Calculated properties

PBEsol gives a sheet of CdBr2 an ionization energy of 7.19 eV.
PBEsol predicts that a nanosheet of ordered WS1.5Se0.5 (in-plane uniaxial ε = +0.5%, ⊥ shortest lattice translation) (remark: doubtful) has an ionization energy of 5.38 eV.
rSCAN predicts that a nanosheet of ordered GeS1.5Se0.5 (remark: doubtful) has an ionization energy of 6.11 eV.
PBE0@PBE gives a nanosheet of Bi5 Sb1 Se1 Te8 (+1.5% uniaxial strain along the shortest lattice vector, other dimensions fixed) an ionization energy of 5.85 eV.